First-principles data

Pu3Au4Al2 in C2/m, no. 12 was studied in r2SCAN, where its Pu 6d PDOS at E_F (states/eV/Pu atom) equals 0.49, its Pu 5f PDOS at E_F (states/eV/Pu atom) equals 1.35, its Au 5d PDOS at E_F (states/eV/Au atom) equals 0.061 and its Al 3p PDOS at E_F (states/eV/Al atom) equals 0.51.
Within r2SCAN, the 99Ru Mössbauer resonance in ScRuPtGa in F-43m, no. 216 is found to have a Ru Mössbauer isomer shift with respect to ruthenium metal of -0.63 mm/s and an e²qQ for Ru of 0.00 mm/s.
Within r2SCAN, SrPd8Zn4 in I4/mmm, no. 139 is found to have an average Bader volume of Sr of 16.6 Å³, an average Bader volume of Pd of 17.7 Å³ and an average Bader volume of Zn of 11.9 Å³.
NaBaFeH6 in F-43m, no. 216 was studied in r2SCAN, where its absolute value of eQV_zz/h at the hydrogen nucleus equals 0.061 MHz and its H NQR frequency ν_NQR (highest line) equals 0.050 MHz.
Within r2SCAN+U shifted to the HSE06 gap, LiMnPaO5 in C2/c, no. 15 is found to have a zero-frequency electronic refractive index of 2.36, an ε_inf of 5.55, a 589 nm refractive index of 2.46, a long-wavelength Δn of 0.264, an optical birefringence at 589 nm of 0.288 and an Abbe number of 17.
Within r2SCAN, TiPd6Cu2 in C2/m is found to have an absolute value of eQV_zz/h at the copper nucleus of 11.1 MHz and a Cu NQR frequency ν_NQR (highest line) of 5.61 MHz.
MoPd9Cu2 in P4/mmm was studied in r2SCAN, where its 4d orbital population per Mo atom (occupied states) equals 5.0, its centre of gravity of the occupied Mo 4d states with respect to the Fermi energy equals -3.17 eV, its 4d orbital population per Pd atom (occupied states) equals 9.3, its centre of gravity of the occupied Pd 4d states with respect to the Fermi energy equals -2.90 eV, its 3d orbital population per Cu atom (occupied states) equals 9.8 and its centre of gravity of the occupied Cu 3d states with respect to the Fermi energy equals -2.03 eV.
AuSnTe in Pca21, no. 29 was studied in r2SCAN+rVV10, where its absorption cross section per unit volume of a small sphere in water from 400 to 700 nm equals 11 μm²/μm³ and its absorption cross section per unit volume of a small sphere in water from 700 to 1350 nm equals 4.6 μm²/μm³.
Within r2SCAN, Hf2Zr3Rh2 in C2/m, no. 12 is found to have a hafnium electric field gradient (V_zz) of -6.54 ×10²¹ V/m², a η_Q(Hf) of 0.80, an absolute value of eQV_zz/h at the hafnium nucleus of 533 MHz, a Hf NQR frequency ν_NQR (highest line) of 106 MHz, a rhodium electric field gradient (V_zz) of 10.2 ×10²¹ V/m² and a η_Q(Rh) of 0.33.
CaY2S4 in Pnma, no. 62 was studied in r2SCAN with spin–orbit coupling, where its spin-orbit-induced spin splitting in the valence band equals 0.00 meV, its valence-band spin-splitting coefficient α equals 0.00 eV Å, its energy separation of the spin-split conduction bands equals 0.00 meV and its CB spin-splitting coefficient α equals 0.00 eV Å.
Within r2SCAN+U, Sr2MnNbO6 in C2/m, no. 12 is found to have a magnetic moment of 0.0 μB/atom.
Within r2SCAN, La2PdGe in P21/m is found to have a mean interband ε″ (800–2500 nm) of 28.
Within r2SCAN, TaCrMn in Imma is found to have a shear modulus G of 90.9 GPa, a Young's modulus (Y) of 235 GPa, a Poisson coefficient of 0.29, a volumetric mass density of 11.6 g cm⁻³, a B of 188 GPa and an elastic anisotropy (universal index) of 0.14.
Within r2SCAN, Sr3Pd2Pt2Ga4 in P-3m1, no. 164 is found to have a volume per atom of 23 Å3/atom.
KScSiS4 in P21, no. 4 was studied in r2SCAN, where its average electron effective mass equals 2.50 m₀.
LiBaCuAs2 in I-4m2, no. 119 was studied in r2SCAN, where its average Bader volume of Li equals 3.5 Å³, its average Bader volume of Ba equals 25.5 Å³, its average Bader volume of Cu equals 16.2 Å³ and its average Bader volume of As equals 29.0 Å³.
LiNp2Cl11 in Ibam, no. 72 was studied in r2SCAN+rVV10, where its lithium electric field gradient (V_zz) equals 0.166 ×10²¹ V/m², its η_Q(Li) equals 0.28, its absolute value of eQV_zz/h at the lithium nucleus equals 0.160 MHz and its Li NQR frequency ν_NQR (highest line) equals 0.081 MHz.
AgZnIn2 in Amm2, no. 38 was studied in r2SCAN, where its shortest Ag–Zn distance equals 2.68 Å, its shortest Zn–In distance equals 2.76 Å and its shortest Ag–In distance equals 2.81 Å.
Ti2CuZn5 in I4/mmm, no. 139 was studied in r2SCAN, where its titanium electric field gradient (V_zz) equals 1.48 ×10²¹ V/m², its η_Q(Ti) equals 0.00, its absolute value of eQV_zz/h at the titanium nucleus equals 8.85 MHz, its Ti NQR frequency ν_NQR (highest line) equals 1.90 MHz, its copper electric field gradient (V_zz) equals -0.11 ×10²¹ V/m² and its η_Q(Cu) equals 0.00.
ScCuAuAl in F-43m, no. 216 was studied in r2SCAN, where its R(450 nm) equals 41 %, its R(550 nm) equals 49 %, its R(633 nm) equals 57 % and its R(650 nm) equals 58 %.
LiSrIBr2 in P21/m, no. 11 was studied in r2SCAN with spin–orbit coupling, where its E_g (r2SCAN+SOC) equals 4.63 eV.
Within r2SCAN, SrRhGe2Si in I4mm, no. 107 is found to have an interband contribution to ε_2 at 3 eV of 14 and an interband contribution to ε_2 at 5 eV of 7.4.
C17H18N2O in P-1, no. 2 was studied in r2SCAN+rVV10, where its shortest C–H distance equals 1.08 Å, its shortest C–O distance equals 1.22 Å, its shortest C–N distance equals 1.28 Å and its C–C nearest-neighbor distance equals 1.39 Å.
Sr2YMnO5 in Cmc21, no. 36 was studied in r2SCAN+U, where its calculated bandgap energy equals 1.9 eV.
Within r2SCAN+U+rVV10, TlCu2SnCl8 in P-1, no. 2 is found to have an average Bader volume of Tl of 32.1 Å³, an average Bader volume of Cu of 13.5 Å³, an average Bader volume of Sn of 12.5 Å³ and an average Bader volume of Cl of 28.6 Å³.
Within r2SCAN shifted to the HSE06 gap with spin–orbit coupling, NaLi2AuO2 in Pnnm, no. 58 is found to have a direct absorption onset at α = 1 μm⁻¹ of 3.85 eV, a calculated absorption threshold measured from the band-gap energy of 0.36 eV, a direct absorption onset at α = 10 μm⁻¹ of 4.02 eV, an α at 589 nm (direct transitions only) of 0.00 per μm and a limiting efficiency of a 0.5-micrometre-thick solar cell based on the direct absorption spectrum of 0.2 %.
Tl2GeF4 in Fmm2 was studied in r2SCAN, where its m*_h,b equals 1.3 m₀, its m*_h,a equals 5.3 m₀ and its hole mass parallel to the c-axis equals 6.8 m₀.
Cr2IrB2 in Pnnm was studied in r2SCAN, where its formation energy equals -0.4 eV per atom.
Pd5Cu2Al in Pbam, no. 55 was studied in r2SCAN, where its ρλ figure of merit along the worst transport axis equals 21.3 ×10⁻¹⁶ Ω m².
NiRuRh in Imm2, no. 44 was studied in r2SCAN, where its volume per atom equals 13 Å3/atom.
Mn4CoPt15 in P4/mmm, no. 123 was studied in r2SCAN, where its density of electronic states at ε_F equals 0.76 per eV per atom.
Within r2SCAN+rVV10 shifted to the HSE06 gap, ZnBeI4 in I222, no. 23 is found to have a direct absorption onset at α = 1 μm⁻¹ of 4.50 eV, a calculated absorption threshold measured from the band-gap energy of 0.42 eV, a direct absorption onset at α = 10 μm⁻¹ of 4.71 eV, an α at 589 nm (direct transitions only) of 0.00 per μm and a limiting efficiency of a 0.5-micrometre-thick solar cell based on the direct absorption spectrum of 0.0 %.